Simulation summary

Crystal	Case	Method	Remark	Transition-state Bader charge of the reacting Ru atom [e]	Transition-state Bader charge of the reacting Ta atom [e]	Transition-state Bader charge of the reacting N atom [e]
clean (0001) surface of ruthenium	reaction Ta(NtBu)(NMe2)3 → Ta(NtBu)(NMe2)2* + NMe2* (Ta(NtBu)(NMe2)3 = (tert-butylimido)tris(dimethylamido)tantalum), surface cell area 1.01 nm²	r²SCAN+rVV10	crowded by its periodic images	0.22	2.10	-1.05